Within r2SCAN+rVV10, calcium- and titanium-codoped wurtzite GaN, with 16.7% and 16.7% of cation sites occupied, respectively (0% biaxially strained (0001) film, disorder represented by a single Ga$_{32}$Ca$_8$Ti$_8$N$_{48}$ SQS, concerted polarization flip through the flat-layered hexagonal structure) is found to have a transition-state volume per cation of 23.07 Å3, an axial ratio c/a at the transition state of 1.483 and a calculated bandgap energy (at the transition state) of 1.46 eV.

Within r²SCAN, an O vacancy near the interface of orthorhombic Hf$_{0.5}$Zr$_{0.5}$O$_2$(100) on amorphous Al$_2$O$_3$ (interface 1 + 5.9 Å into o-Hf$_{0.5}$Zr$_{0.5}$O$_2$, 1 hafnium + 2 zirconium neighbours) (remark: one site in one model; shallow levels aren't counted; the defect moves or rebonds away from this site) is found to have a stable charge state with the Fermi level at the VBM of orthorhombic Hf$_{0.5}$Zr$_{0.5}$O$_2$ of 2 e and a stable charge state (E$_F$ at CBM of orthorhombic Hf$_{0.5}$Zr$_{0.5}$O$_2$) of -2 e.

Within r²SCAN, an O atom (neighbours In at 2.06 Å (which has 6 O), In at 2.07 Å (6 O), In at 2.20 Å (6 O)) in amorphous In-Zn oxide (In:Zn = 5:1) (defect-free, quenched sample 3) (remark: not checked against measurements; a learned potential made the glass) is found to have an initial-state ΔBE(O 1s) vs. the O mean in the defect-free film of -0.52 eV.

O trapped at a vacancy of Ru in RuTi in Pm-3m (O next to 1 Ru and 4 Ti) was studied in r²SCAN, where its closest O-Ru contact equals 2.02 angstrom, its closest O-Ti contact equals 2.07 angstrom and its distance from O to the nearest ideal Ru lattice site (vacant) equals 1.30 angstrom.

Within RPBE//rev-vdW-DF2, CH$_3$CH(CH$_3$)OH_ad on the ruthenium (0001) facet already bearing Cp ligands at a surface density of 1.9 nm⁻² (1.59 nm² of surface per periodic cell) (remark: the same calculation in rev-vdW-DF2 missed its lab check on clean surfaces; the clean surface's cell may differ in width) is found to have a ΔΔE_ads vs. clean surface (positive = weaker binding) of 0.31 eV.

gaseous Ir(PH3) (name: (phosphine)iridium) was studied in binary-encounter-Bethe (BEB) theory on G0W0 levels//ωB97X-D3(BJ) (remark: not checked against measurements), where its electron-impact total ionization cross section (TICS) at 50 eV equals 14.4 Å², its electron-impact total ionization cross section (TICS) at 70 eV equals 14.4 Å², its electron-impact total ionization cross section (TICS) at 100 eV equals 13.5 Å², its electron-impact total ionization cross section (TICS) at 200 eV equals 10.3 Å², its electron-impact total ionization cross section (TICS) at 500 eV equals 5.88 Å² and its electron-impact total ionization cross section (TICS) at 1000 eV equals 3.52 Å².

Within optB88-vdW on rev-vdW-DF2 geometries, an ordered monolayer of the carboxylic acid C19H38O2 (R-COOH → RCOO* + H*, R = octadecyl, H* on a surface anion) on bare RuO2(110) (remark: not checked against measurements; r2SCAN+rVV10's magnetism here may be an artefact; a small difference, which magnifies errors; at one density or more, not every molecule is bonded to the surface; at one density or more, protons moved, so the layer isn't quite the equation's product; at one density or more, without spin, though the layer may be magnetic) is found to have a differential reaction energy per molecule from 3.40 to 5.10 molecules/nm² (negative = favorable) of -2.6 eV.

Within HSE06, rhenium substituting for aluminum (ReAl) in GaAl$_7$N$_8$ in Cm (ordered-alloy cell, site 4b, N coordination number 4, mean interatomic distance to these N atoms 1.89 Å) is found to have a lower end of the stable charge-state range of -2 e.

Within r2SCAN+rVV10, polar orthorhombic (Pca21) ZrO2 with N on 1.56% of the anion sites and Cl on 1.56% of the anion sites (stress-free, Zr32O62NCl cell, uniform polarization reversal with the polar and spacer layers swapping roles) (remark: the band's highest image may be no saddle; another path to the same state is lower) is found to have a transition-state volume per cation of 36.77 Å3 and a calculated bandgap energy (at the transition state) of 4.39 eV.

Within harmonic transition-state theory on r2SCAN+rVV10//rev-vdW-DF2, CH$_3$CHCCHCCHCH* dissociation to CH$_3$CCCHCCHCH* + H* on the CoSi$_2$(110) surface exposing both Co and Si (remark: the same calculation in rev-vdW-DF2 missed its lab check on barriers) is found to have a log₁₀ of the forward rate constant k$_f$ (s⁻¹) at 200 °C of 1.7, a log₁₀ of the forward rate constant k$_f$ (s⁻¹) at 300 °C of 3.6, a log₁₀ of the forward rate constant k$_f$ (s⁻¹) at 400 °C of 5.0 and a base-10 logarithm of the per-site reverse rate constant in s⁻¹ at 300 °C and unit coverages of 8.3.

The substitutional-interstitial V-O pair (V on the Cu site) in copper (Cu) in Fm$\bar{3}$m (108-site supercell, pair separation 1.76 Å, 3 common host neighbors, O coordinated by 3 Cu) was studied in RPBE on rescaled r2SCAN geometries (remark: not checked against measurements), where its binding energy of the complex (positive if association is favoured) equals 0.882 eV.

Within HSE06 on r2SCAN+rVV10 geometries, NaCl-type AlN with 37.5% Mg and 12.5% Mo substitution on the cation sublattice (zero stress, one Al$_{24}$Mg$_{18}$Mo$_6$N$_{48}$ special quasirandom structure (SQS)) (remark: not checked against measurements; an electronic state is unsure) is found to have an E$_{VBM}$ − E$_{VBM}$(wurtzite), aligned at the anions of -0.35 eV and a shift of the conduction band minimum from its wurtzite-phase value, referenced to the anions of 0.67 eV.

Zn/Ta co-substituted anatase TiO$_2$ with 4 Zn and 8 Ta on the Ti sublattice per 12 f.u. (most stable of the configurations tested, unstressed P$\bar{1}$ structure) was studied in PBEsol (remark: not checked against measurements), where its lowest optical phonon frequency ω(Γ) for the 36-atom cell with no LO-TO correction equals 51 cm^-1 and its max. optical phonon freq. at Γ (36-atom cell, no NAC) equals 932 cm^-1.

the product complex of the gas-phase abstraction Ti(CH3CH(CH3)O)4 + OH → Ti(CH3CH(CH2)O)(CH3CH(CH3)O)3 + H2O (multiplicity = 2) was studied in PBE0-D3(BJ)//ωB97X-D3(BJ) (remark: not checked against measurements), where its enthalpy at 298 K with respect to the infinitely separated reactants equals -90.8 kJ/mol.

an interstitial Be impurity in carbon-doped silicon oxide (SiCOH) with 2 CH3 per 3 Si (in charge state 0, mean value across supercells) was studied in r²SCAN (remark: the glass is a bond-switching model; charge or spin leaves the guest in some cells), where its Be Bader charge, transition-state configuration of migration equals 1.69 e, its M$_{tot}$ (migration transition state) equals 0.0 μ_B, its distance between Be and the closest neighboring atom in the activated state of migration equals 1.38 angstrom and its strain energy of the amorphous host at the migration saddle point equals 7.54 eV.

N on O's site next to N on O's site in bixbyite In2O3 in Ia-3 (charge +2, spin 1, about C2 symmetry, nucleus: In with 4 O at 2.10 to 2.14 Å and 2 N at 2.25 Å, 2.25 Å from the atom with the most spin) was studied in DD-PBE0 on HSE06 geometries, where its quadrupolar coupling constant C$_Q$ of ¹¹⁵In equals 203 MHz and its Voronoi atomic spin population ρ equals 0.018 electrons.

The band of the bend of SiH bonded to Ge and two Si (2 modes per cell) at the reacting site after the step SiH3CH3(g) → SiH2CH3* + H* (at two bonded surface atoms (bare Ge and bare Ge)) on Si(110) slab with H atoms on the remaining surface sites (cell covering 1.3 square nanometres) was studied in PBEsol (remark: the product may have lower forms), where its mean harmonic wavenumber weighted by IR intensity equals 594 cm^-1.

α-Al$_2$O$_3$(1$\bar{1}$02) (initially bare) at a coverage of 6.6 HF/nm² (simulation cell with a 1.22 nm² cross-section parallel to the surface) was studied in r2SCAN+rVV10 (remark: from a provisional projection), where its mean ICOHP in the starting surface of the aluminum–oxygen back bonds that remain intact, surface Al subsequently bonded to 1 added F equals -5.00 eV and its avg. ICOHP (Al–O back bonds, intact), after modification, surface Al bound to 1 added F equals -4.18 eV.

Within DD-PBE0 on HSE06 geometries, a titanium–oxygen defect pair (TiSi–OC) in 4H-silicon carbide (4H, charge state +1, S = 1/2, hexagonal C and quasi-cubic Si sites, approximately Cs symmetry) is found to have a spin population summed over all C atoms of 0.04 electrons, a spin population summed over all O atoms of 0.04 electrons, a spin population summed over all Si atoms of 0.10 electrons and a spin population summed over all Ti atoms of 0.82 electrons.

a V_O–H complex near the a-SiO$_2$/1L-MoS$_2$ interface (z = 1.8 Å into amorphous SiO$_2$, with z = 0 at interface 1) was studied in TASK (remark: one site in one model; a metastable level in HSE06; the passivant doesn't stay bonded at the defect; includes a wider rearrangement of the stack; an unsure charge correction; the same calculation in HSE06 missed its lab check), where its Fermi level at the +3/+2 charge-state crossover, relative to the monolayer MoS$_2$ VBM equals 0.68 eV.

a stepped Ag(100) surface with a single Mo adatom at a close-packed step was studied in transition-state theory on RPBE with r2SCAN+rVV10's prefactor (remark: the same calculation in r2SCAN+rVV10 missed its lab check on barriers; the adatom is metastable, as it's lower once it enters or rearranges the surface), where its terrace site-to-site jump frequency per path at 25 °C equals 92000 s⁻¹, its terrace site-to-site jump frequency per path at 100 °C equals 2.9e+06 s⁻¹, its terrace site-to-site jump frequency per path at 250 °C equals 1.5e+08 s⁻¹ and its terrace site-to-site jump frequency per path at 400 °C equals 1.3e+09 s⁻¹.

Within HSE06, a nitrogen–fluorine defect pair (NO–FO) in zircon-type hafnium orthosilicate (charge +1, spin 1/2, about Cs symmetry, nucleus: F with 1 Si at 1.66 Å and 2 Hf at 2.31 to 2.61 Å, part of the defect, 2.58 Å from the atom with the most spin) (remark: in a test radical the isotropic part was over 25% off the all-electron value) is found to have a smallest-magnitude principal value of the ¹⁹F hyperfine tensor of -10.4 MHz, a ¹⁹F hyperfine A-tensor eigenvalue with the second-largest absolute value of -15.1 MHz, a largest-magnitude ¹⁹F HFC tensor principal component of -18.5 MHz and an A$_{FC}$^core(¹⁹F) of -0.02 MHz.

Within rev-vdW-DF2, Ti-substituted NiAl(100) (Al-terminated, one Al → Ti, site depth 2.9 Å) (remark: this method missed its lab check on pure metals; the clean slab may be magnetic) is found to have a Ti-for-Al substitution energy vs. solid titanium and aluminum of 0.33 eV.

cyclo-CCH(O)CH$_2$CH$_2$CCHCH$_2$CH$_2$ adsorbed on Rh(100) was studied in RPBE//rev-vdW-DF2 (remark: the same calculation in rev-vdW-DF2 missed its lab check; some starts fell apart, so it may be short-lived), where its ΔE$_f$ (vs. H$_2$O(g), CH$_4$(g), H$_2$(g)) equals 10.11 eV.